Calculated properties

Q: What does DFT (r2SCAN) give for La₂ScPt₃Ge₄ [P4̄m2, #115]?
A: The absolute value of the nuclear quadrupole coupling constant of scandium is 0.346 MHz and the highest nuclear quadrupole resonance frequency of scandium is 0.074 MHz.

Task: estimate the DFT (r2SCAN) result for Rb₃LiHg₂F₉ [P3̄m1, #164].
Answer: bandgap calculated with spin–orbit coupling (SOC) 0.00 eV